CdHg4SeTe4 (P1, #1)
functional: Stillinger-Weber (force field)
S-wave velocity of the polycrystalline material: 1.458 km/s
θ_D from the mean sound velocity: 152.6 K

CdHg3SSe3 (Amm2, #38)
functional: GGA-PBEsol
S-wave velocity of the polycrystalline material: 1.405 km/s
θ_D from the mean sound velocity: 155.6 K

Rh4CuNiAl6 (C2/m)
functional: GGA-PBEsol
S-wave velocity of the polycrystalline material: 3.087 km/s
θ_D from the mean sound velocity: 439.1 K

Y6Pd4MgGa (I4/mmm, #139)
functional: SevenNet-l3i5 (machine-learned potential)
S-wave velocity of the polycrystalline material: 1.623 km/s
θ_D from the mean sound velocity: 192.5 K

Rb2CaZn2Se2S2 (Cm, #8)
functional: SevenNet-0 (machine-learned potential)
S-wave velocity of the polycrystalline material: 1.791 km/s
θ_D from the mean sound velocity: 196.9 K

Pt2CoPdNi4Si4 (I4mm, #107)
functional: r²SCAN
S-wave velocity of the polycrystalline material: 2.719 km/s
θ_D from the mean sound velocity: 394.9 K

Ti6W3Co2Ni (Cmmm, #65)
functional: PET-OMat-S (machine-learned potential)
S-wave velocity of the polycrystalline material: 2.434 km/s
θ_D from the mean sound velocity: 332.5 K

Co4NiIn5 (P4/mmm, #123)
functional: GGA-PBEsol
S-wave velocity of the polycrystalline material: 2.421 km/s
θ_D from the mean sound velocity: 330.3 K

Sc4Ir2CuAgAl8 (Cm, #8)
functional: SevenNet-l3i5 (machine-learned potential)
S-wave velocity of the polycrystalline material: 2.257 km/s
θ_D from the mean sound velocity: 293.3 K

Pb2TeO5 (C2/m, #12)
functional: GGA-PBEsol
S-wave velocity of the polycrystalline material: 1.337 km/s
θ_D from the mean sound velocity: 172.8 K

CdHg3S2SeTe (Amm2, #38)
functional: PET-OMat-S (machine-learned potential)
S-wave velocity of the polycrystalline material: 1.407 km/s
θ_D from the mean sound velocity: 151.4 K

HfZr7S4 (Cm)
functional: PET-OMat-S (machine-learned potential)
S-wave velocity of the polycrystalline material: 2.753 km/s
θ_D from the mean sound velocity: 336.3 K

Sr3Ca3SnSi2 (P-62c, #190)
functional: PET-MAD-S 1.6 (machine-learned potential)
S-wave velocity of the polycrystalline material: 2.678 km/s
θ_D from the mean sound velocity: 278.8 K

ZrNbFe2AsP (Pmn21)
functional: PET-OMat-S (machine-learned potential)
S-wave velocity of the polycrystalline material: 3.517 km/s
θ_D from the mean sound velocity: 484.3 K

Zr12Al5InN6 (P-62m, #189)
functional: PET-OMat-S (machine-learned potential)
S-wave velocity of the polycrystalline material: 3.662 km/s
θ_D from the mean sound velocity: 472.6 K

VCr3Pt12 (Im-3m, #229)
functional: GGA-PBEsol
S-wave velocity of the polycrystalline material: 2.583 km/s
θ_D from the mean sound velocity: 353.0 K

LuScTa2O8 (P2)
functional: MACE-MPA-0+D3(BJ) (machine-learned potential)
S-wave velocity of the polycrystalline material: 2.770 km/s
θ_D from the mean sound velocity: 402.4 K

Rb4Li4SeSTe2 (I4mm, #107)
functional: LDA
S-wave velocity of the polycrystalline material: 2.007 km/s
θ_D from the mean sound velocity: 222.4 K

NiAgCu12Ge2 (Imm2, #44)
functional: SevenNet-l3i5 (machine-learned potential)
S-wave velocity of the polycrystalline material: 2.002 km/s
θ_D from the mean sound velocity: 289.7 K

In4AlP4As (I-4m2, #119)
functional: r²SCAN
S-wave velocity of the polycrystalline material: 2.808 km/s
θ_D from the mean sound velocity: 318.1 K

Li4Y3LuPt4Ge4 (P-43m, #215)
functional: PET-OMAD-S (machine-learned potential)
S-wave velocity of the polycrystalline material: 1.725 km/s
θ_D from the mean sound velocity: 226.5 K

Co2Ni5Pd (Pm)
functional: EAM (force field)
S-wave velocity of the polycrystalline material: 2.709 km/s
θ_D from the mean sound velocity: 399.9 K

Ta4VPd (Amm2, #38)
functional: MACE-MPA-0 (machine-learned potential)
S-wave velocity of the polycrystalline material: 1.971 km/s
θ_D from the mean sound velocity: 257.7 K

Cd2HgZn2S5 (Cm, #8)
functional: PET-OMat-S (machine-learned potential)
S-wave velocity of the polycrystalline material: 2.110 km/s
θ_D from the mean sound velocity: 245.1 K

Pb8Se5S (C2/m, #12)
functional: SevenNet-l3i5 (machine-learned potential)
S-wave velocity of the polycrystalline material: 0.740 km/s
θ_D from the mean sound velocity: 79.68 K

Cu4SnSiS6 (Cm, #8)
functional: GGA-PBEsol
S-wave velocity of the polycrystalline material: 2.628 km/s
θ_D from the mean sound velocity: 333.1 K

CaLaAgTe3 (P2_1/m, #11)
functional: GGA-PBEsol
S-wave velocity of the polycrystalline material: 1.879 km/s
θ_D from the mean sound velocity: 200.0 K

Mo3WAu8 (Imm2, #44)
functional: EAM (force field)
S-wave velocity of the polycrystalline material: 1.357 km/s
θ_D from the mean sound velocity: 176.6 K

Cs3KAu4 (Im-3m, #229)
functional: AM05
S-wave velocity of the polycrystalline material: 1.084 km/s
θ_D from the mean sound velocity: 108.2 K

Li4Mg4BiAs3 (P-43m, #215)
functional: PET-OMAD-S (machine-learned potential)
S-wave velocity of the polycrystalline material: 2.823 km/s
θ_D from the mean sound velocity: 337.8 K

Zr3VNi8Ga4 (Pm-3m, #221)
functional: PET-OMat-S (machine-learned potential)
S-wave velocity of the polycrystalline material: 2.329 km/s
θ_D from the mean sound velocity: 326.7 K

La2Lu2Co2Sn5 (Cm)
functional: PET-OMat-S (machine-learned potential)
S-wave velocity of the polycrystalline material: 1.985 km/s
θ_D from the mean sound velocity: 226.9 K